[r2SCAN+rVV10] a free-standing (112) film of 8 cation layers cut from tetragonal (P42/nmc) ZrO2, indexed on a 3.6 × 3.6 × 5.2 Å cell, bare (remark: not checked against measurements; it may have no barrier to the lower form; only metastable): avg. cation Bader charge, cation layer no. 1 from surface, avg. of both faces = 2.60 e, avg. cation Bader charge, cation layer no. 2 from surface, avg. of both faces = 2.68 e, avg. cation Bader charge, cation layer no. 3 from surface, avg. of both faces = 2.69 e, avg. cation Bader charge, cation layer no. 4 from surface, avg. of both faces = 2.69 e